DFT results

MgZrPtAg in F-43m, No. 216 was studied in HSE (remark: doubtful: it includes the strain energy of another functional's geometry), where its formation energy from the elements equals -0.6 eV atom⁻¹.
NaCl-type magnesium selenide was studied in RPA@r²SCAN, where its formation energy from the elements equals -1.5 eV atom⁻¹. Measurements on it find a formation enthalpy of -272 kJ/mol (NaCl type (B1), 298 K).